Computed values

K3La(AsO4)2 (P21, no. 4) by r²SCAN -> energy separation between the two highest valence bands 0.00 eV